Simulation summary

According to r²SCAN, Ni9ScY2 (R-3m) (under 6 GPa pressure) has a density of states within about 0.4 eV of the Fermi energy of 0.783 states/eV per atom, a spin polarisation near the Fermi level of -25.97 % and a largest local magnetic moment (spin contribution) of 0.274 μ_B.
According to GGA-PBEsol, Ga2ZnRh4Mg (P4/mmm) (P4/mmm site ordering, fraction of unlike pairs = 100%) has a density of states within about 0.4 eV of the Fermi energy of 0.310 states/eV per atom.